Simulation summary

When H interstitial in a stack of monoclinic HfO2(010) between two TiN(001) electrodes with 7.5 more O per nm² (9.4×10¹³ defects/cm² in monoclinic HfO2, 10.9 Å from the electrode's outermost atomic layer at interface 1) is calculated with LAK (remark: one site in one model; only one void was searched; not checked against measurements), the formation energy at the electrode's Fermi level (against H2 molecules) is 1.05 eV.